{"formula": "β-Si3N4(0001) terminated with 6.0 NH2 and 6.0 NH groups per nm²", "case": "reaction N-H* + Sb(NMe2)3 → N-Sb(NMe2)2* + HNMe2 (first ligand exchange), 1.50 nm² simulation cell", "xc": "rev-vdW-DF2//r2SCAN+rVV10", "remark": "not checked against measurements; includes a rearrangement after desorption", "desorption energy of the gaseous product [eV]": -0.37}
{"formula": "ScAl", "sg": "No. 221", "case": "vacancy-mediated migration of Cu, occupying the Sc lattice site, associated with a missing Sc atom", "xc": "r²SCAN", "remark": "not checked against measurements; may not be converged with the cell's size", "solute-vacancy binding energy (positive if they attract) [eV]": 0.15}
{"formula": "aqueous [Co(C2HO4)(H2O)5]²⁺", "case": "octahedral, singlet, ligand bound by 1 carboxyl O, protonated at carboxyl O; ligand, in any protonation state: oxalate", "xc": "ωB97M-V/SMD//B3LYP-D4 with no outer waters", "Wiberg bond order from Co to the ligand's carboxyl O": 0.43, "lowest Wiberg bond order from Co to water": 0.32, "highest Wiberg bond order from Co to water": 0.39}
{"formula": "Si2N2O", "sg": "Cmc21", "case": "F on O's site next to N on O's site, charge +1, spin 1/2, about Cs symmetry, nucleus: F with 2 Si at 1.78 to 1.79 Å, part of the defect, 3.04 Å from the atom with the most spin", "xc": "HSE", "net spin on the atom (in its Voronoi cell) [electrons]": -0.001}
{"formula": "Pt2Si (diplatinum silicide)", "sg": "No. 139", "case": "freestanding 1.83 nm thick membrane with (112) surface orientation, made, 9 atomic layers thick, [11-1] transport direction, T = 300 K", "xc": "PBEsol on rescaled r2SCAN geometries", "remark": "not checked against measurements", "ballistic conductance per width [G₀/nm]": 12.7, "ballistic conductance per cross-sectional area [×10¹⁵ S/m²]": 0.540, "ratio to the bulk's ballistic conductance per area": 0.664, "ratio to the bulk's conductivity (at the same constant relaxation time)": 0.470}
{"formula": "first transition state for Ga–O bond cleavage in GaCl2(H2O)-OGa(OH)2(H2O) (Ga2O3 cluster model) by HF in water", "case": "3 further explicit waters, etchant at 1 mol/L, a path on which the metal first binds the new group; at this point: Ga-F forms", "xc": "ωB97M-V/SMD//B3LYP-D4", "Ga-O Wiberg bond order (bond to the leaving group)": 0.49, "intrinsic atomic orbital charge on the central Ga [e]": 1.05, "intrinsic atomic orbital charge on the leaving O [e]": -0.81, "Ga-F Wiberg bond order (forming bond)": 0.14}
{"formula": "gaseous GeCl3(OiPr)", "case": "name: trichloro(isopropoxy)germane", "xc": "G0W0@ωB97X-D3(BJ)//ωB97X-D3(BJ)", "binding energy of occupied level 7 (counted from the highest, with levels of like energy grouped) [eV]": 13.5, "binding energy of occupied level 8 (counted from the highest, with levels of like energy grouped) [eV]": 14.1, "binding energy of occupied level 9 (counted from the highest, with levels of like energy grouped) [eV]": 14.2, "binding energy of occupied level 10 (counted from the highest, with levels of like energy grouped) [eV]": 14.5, "binding energy of occupied level 11 (counted from the highest, with levels of like energy grouped) [eV]": 15.5, "binding energy of occupied level 12 (counted from the highest, with levels of like energy grouped) [eV]": 15.9}
{"formula": "interstitial Y in OH-containing a-SiO2 at one OH group per six Si", "case": "energetically preferred site of each cell, arithmetic mean over cells", "xc": "r2SCAN+rVV10 on r2SCAN geometries", "remark": "not checked against measurements; the glass is a bond-switching model", "transition level above valence band (+3/+1) [eV]": 1.65, "transition level above valence band (+1/0) [eV]": 5.24}
{"formula": "4H-carborundum", "sg": "No. 186", "case": "P-Mg pair (P_C–Mg_Si), 4H polytype, charge +1, spin 1, on the quasi-cubic site of C and the quasi-cubic site of Si, about Cs symmetry, nucleus: Si with 4 C at 1.85 to 1.88 Å, 1.85 Å from the atom with the most spin, mean of 2 alike, the lower in isotropic coupling's size of 2 such", "xc": "r2SCAN on HSE06 geometries", "net spin on the atom (in its Voronoi cell) [electrons]": -0.002}
{"formula": "Ni2Si", "sg": "Pnma", "case": "V on Ni's site, the lowest of the inequivalent sites", "xc": "RPBE on r2SCAN geometries", "magnetic moment of V [μB]": 0.91}
{"formula": "Ga-Zn-O in the amorphous phase (Ga:Zn at. ratio 1:5)", "case": "Zn atom (bonded to 4 O at 1.89 to 2.03 Å), pristine, quenched model 6", "xc": "LAK on r2SCAN geometries", "remark": "such values missed their lab check; a learned potential made the glass", "quadrupole coupling C_Q of ⁶⁷Zn [MHz]": -22.1}
{"formula": "Si (elemental silicon)", "sg": "No. 227", "case": "positive (interstitial-type) Frank partial with an Ar interstitial, Burgers vector 1/3⟨111⟩, line along ⟨110⟩, fault plane (111), core structure: 5/7 ring, with every atom fourfold, one defect per 15.4 Å of line", "xc": "HSE06 on r2SCAN geometries", "remark": "the same calculation in r2SCAN missed its lab check", "binding energy to the dislocation (positive if they attract, Fermi level 0.19 eV above the valence band) [eV]": 2.82, "binding energy to the dislocation (positive if they attract, Fermi level 0.8 eV above the valence band) [eV]": 3.00}
{"formula": "surface reaction CH3CH(CH3)OH_ads → CH3CH(CH3)O_ads + H_ads on Mo(110) with 10.7 × 10¹⁴ cm⁻² of preadsorbed O", "case": "periodic surface cell of 1.12 square nanometres", "xc": "harmonic transition-state theory on RPBE//rev-vdW-DF2", "remark": "the layer has a lower arrangement that the search missed; any barrier to entering the layer is left out; may be too fast, as any rise to the separated fragments isn't counted", "log10 of the reaction probability per collision from the gas (300 °C, if the layer doesn't block it)": -8.0}
{"formula": "chlorine-passivated Si0.5Ge0.5(100)-2×1 surface (one Cl on each dimer atom)", "case": "N atom (in FN; bonded to F, and to Si and Ge of the surface) of reacted NF3 (split into FN (on Ge and Si), F (on Si) and F (on Ge)), coverage = 0.82/nm2", "xc": "HSE06 ΔSCF on r2SCAN+rVV10 geometries", "remark": "not checked against measurements; one random arrangement of the alloy; other products may be lower; less sure, as electrons probably drifted into a level that the hole pulls down", "core-level N 1s binding-energy shift (relative to N bonded to 3 F in gaseous NF3) [eV]": -9.52}
{"formula": "reaction Ir(hfac)(CO)2* + O* → Ir(CO)2* + CF3C(O)2CHC(CF3)O* on Ir(100)", "case": "hfac: hexafluoroacetylacetonate", "xc": "optB88-vdW//rev-vdW-DF2", "remark": "the same calculation in rev-vdW-DF2 missed its lab check; only an estimate, as no saddle converged", "activation barrier from the separately adsorbed reactants [eV]": 1.59}
{"formula": "Ni_W–V_S complex in free-standing monolayer 2H-WS2", "xc": "r2SCAN+rVV10", "remark": "such values missed their lab check", "transition level above valence band (-1/-2) [eV]": 2.51, "transition level below conduction band (-1/-2) [eV]": -0.54, "transition level relative to the vacuum level (-1/-2) [eV]": -3.44}
{"formula": "amorphous-phase Ga2O3", "case": "Ga atom (bonded to 5 O; to 4 O without the defect; 2.49 Å from the defect) at interstitial H (charge +1; as a hydroxyl; nearest metals Ga at 2.3 Å, Ga at 2.3 Å, Ga at 2.5 Å, Ga at 2.5 Å and Ga at 3.1 Å)", "xc": "HSE06 on r2SCAN geometries", "remark": "such values missed their lab check; a learned potential made the glass", "quadrupole coupling C_Q of ⁷¹Ga [MHz]": 7.0}
{"formula": "In-Ga-O in the amorphous phase (In:Ga at. ratio 1:2)", "case": "O atom (neighbours Ga at 1.83 Å (which has 4 O), Ga at 1.89 Å (4 O), Ga at 1.99 Å (5 O); 2.67 Å from the defect) at interstitial H (charge -1; as H on metal; nearest metals In at 1.8 Å, Ga at 1.9 Å, Ga at 2.6 Å, In at 2.7 Å and Ga at 3.2 Å)", "xc": "r2SCAN ΔSCF", "remark": "not checked against measurements; a learned potential made the glass; usually not the lowest form at this charge; without the cell's charged background, about 0.2 eV higher per unit of positive charge", "core-level O 1s binding-energy shift (relative to its element's mean in the defect-free film) [eV]": 0.44}
{"formula": "gas-phase DI channel e⁻ + MnH(CO)4 → 2e⁻ + Mn(CO)4⁺ + H", "xc": "CCSD(T)//ωB97X-D3(BJ)", "remark": "not checked against measurements; some of this molecule's thresholds have a large triples correction; a ground state's spin is unsure", "thermochemical threshold energy at 0 K [eV]": 10.11}
{"formula": "Cd-doped GaAlAs2 (P-4m2, 3.12% of Al sites substituted, 3.4×10²⁰ cm⁻³)", "case": "long-range-ordered alloy, regularly spaced neutral dopants, constrained to the pristine r2SCAN cell, no SO coupling", "xc": "r²SCAN", "remark": "not checked against measurements", "shift on doping of the lowest level into which the valence band edge splits [eV]": -0.294, "spectral weight of the lowest level into which the valence band edge splits [%]": 15, "shift on doping of the second-lowest level into which the valence band edge splits [eV]": 0.096, "spectral weight of the second-lowest level into which the valence band edge splits [%]": 83}
{"formula": "Ru(0001), with a quarter layer of O in hcp hollows (2×2)", "case": "C atom (bonded to 3 H and Si; C-Si 1.86 Å; one of 4 alike) of intact adsorbed SiMe3(NHSiMe3), coverage 0.99 per nm²", "xc": "PBEsol ΔSCF on r2SCAN+rVV10 geometries", "remark": "not checked against measurements; the hole is probably overscreened in this small cell", "core-level C 1s binding-energy shift (relative to C bonded to 3 H and Si in gaseous SiMe3(NHSiMe3), after adding the adsorbate-free surface's work function) [eV]": -0.25}
{"formula": "Ga vacancy near the SiO2/GaN(1-100) interface", "case": "6.3 Å into the GaN from interface 1, at a site bonded to 4 N, Fermi level at the VBM of GaN, against α-Ga", "xc": "HSE", "remark": "one site in one model; a hybrid's energy for a metal is a doubtful reference; not checked against measurements", "formation energy (charge 0) [eV]": 7.80, "formation energy (charge -1) [eV]": 9.24, "formation energy (charge -2) [eV]": 11.09, "formation energy (charge -3) [eV]": 13.45}
{"formula": "unsupported 6-cation-layer ZrO2 (-111) slab cleaved from the monoclinic P21/c phase", "case": "bare slab, 1 Zn_Zr + 1 V_O per 44 Å² cell, Zn in the middle layers", "xc": "r2SCAN+rVV10", "remark": "not checked against measurements", "mean change on doping in the bond vectors of cation layer 1 (counted from the surface, mean of both faces) [Å]": 0.06, "mean change on doping in the bond vectors of cation layer 2 (counted from the surface, mean of both faces) [Å]": 0.15, "mean change on doping in the bond vectors of cation layer 3 (counted from the surface, mean of both faces) [Å]": 0.21}
{"formula": "the reaction Rh(acac)(cod)* → Rh(CH3C(O)CHC(CH2)O)(cod)* + H* on Rh(211)", "case": "acac: acetylacetonate, cod: 1,5-cyclooctadiene", "xc": "rev-vdW-DF2", "remark": "this method puts whole depositions too far uphill", "reaction energy (each species adsorbed separately) [eV]": -0.52}
{"formula": "OH-terminated α-cristobalite SiO2(101) with 4.9 single Si-OH groups per nm²", "case": "band of the antisymmetric deformation of CH3 bonded to N (the higher in wavenumber of 2 such; one mode per cell) at the reacting site before the step O-Hf(NEtMe)(OH)2* + H2O → O-Hf(OH)3* + HNEtMe (earlier: Hf(NEtMe)4 binds at O-H and loses NEtMe as HNEtMe, then H2O replaces the grafted group's NEtMe with OH, releasing HNEtMe (twice)), slab model with a cell area of 1.6 nm²", "xc": "GGA-PBEsol", "remark": "not checked against measurements; rough, from few k-points", "infrared intensity (per cell, summed over both in-plane directions) [km/mol]": 7.3}
{"formula": "sapphire (aluminium oxide)", "case": "Zr-Zr pair (Zr_Al–Zr_Al), charge -1, spin 1/2, about Ci symmetry, nucleus: Al with 6 O at 1.74 to 2.05 Å, 3.33 Å from the atom with the most spin, mean of 2 alike", "xc": "DD-PBE0 on HSE06 geometries", "remark": "the isotropic part lacks core polarization", "isotropic ²⁷Al hyperfine coupling a [MHz]": 17.2, "axial ²⁷Al hyperfine coupling b (A∥ = a + 2b) [MHz]": 1.08}
{"formula": "monoclinic hafnium dioxide", "sg": "No. 14", "case": "O-Sn pair (O_i–Sn_Hf), charge +1, spin 1/2, about C1 symmetry, nucleus: O with 1 O at 1.37 Å and 2 Hf at 2.16 to 2.55 Å, part of the defect and with the most spin", "xc": "HSE", "isotropic ¹⁷O hyperfine coupling a [MHz]": -48.0, "axial ¹⁷O hyperfine coupling b (A∥ = a + 2b) [MHz]": -102, "net spin on the atom (in its Voronoi cell) [electrons]": 0.551, "net s spin on the atom (in its PAW sphere) [electrons]": 0.009, "net p spin on the atom (in its PAW sphere) [electrons]": 0.501}
{"formula": "gas-phase dissociative ionization e⁻ + Ni(OH)(iPr-amd) → Ni(iPr-amd)⁺ + OH + 2 e⁻", "case": "iPr-amd: N,N'-diisopropylacetamidinato", "xc": "r2SCAN-D4//ωB97X-D3(BJ)", "remark": "not checked against measurements", "thermochemical threshold energy at 0 K [eV]": 10.03}
{"formula": "Hf(CH3O)(MeCp)2(NH2) adsorbed on Hf/N-terminated HfN(100)", "xc": "rev-vdW-DF2", "remark": "this method missed its lab check", "formation energy (against Hf(s), CH4(g), H2O(g), NH3(g) and H2(g)) [eV]": 7.23}
{"formula": "bare monoclinic ZrO2(-111)", "case": "C atom (bonded to 3 F and C) of intact adsorbed CF3COOH, coverage 0.75 per nm²", "xc": "r2SCAN on r2SCAN+rVV10 geometries", "remark": "at best metastable, as a reacted form is lower; a bond of the surface opens", "Bader charge of C (ground state) [e]": 1.89, "Bader charge of C (with the core hole, counting its charge) [e]": 0.94, "adsorbate's gain of Bader electrons with the core hole (which overstates the charge transfer)": 0.23}
{"formula": "wurtzite beryllia", "case": "As substitutional on O (As_O), charge 0, 1 unpaired e⁻, defect conc. 1E20/cm³, temp. 300 K, BTE-RTA", "xc": "HSE06 (partly with r2SCAN force constants) + T-matrix and Boltzmann transport", "remark": "the same calculation in r2SCAN missed its lab check; leaves out scattering by the defect's spin or reorientation; from a small supercell, whose images affect the defect strongly", "phonon frequency (below which 50% of the heat is carried) [THz]": 10, "phonon mean free path (below which 50% of the heat is carried) [nm]": 30}
{"formula": "bare tetragonal SrTiO3(001), SrO-ended", "case": "ordered monolayer of the thiol C18H38S (R-SH → RS* + H*, R = octadecyl, H* on a surface anion)", "xc": "rev-vdW-DF2", "remark": "this kind of calculation missed its lab check; at one density or more, protons moved, so the layer isn't quite the equation's product", "packing density with the lowest energy per molecule (out of 3.3 and 4.95) [molecules/nm²]": 3.30}